{"formula": "BaCaAg₂Bi₂", "sg": "P3̄m1, #164", "xc": "r²SCAN+rVV10", "modulus of rigidity [GPa]": 26.4, "elastic modulus [GPa]": 66.1, "Poisson's ratio ν": 0.25, "crystallographic density Dx [g/cm3]": 7.68, "bulk modulus under hydrostatic loading [GPa]": 40.6, "universal anisotropy index A^U": 1.2}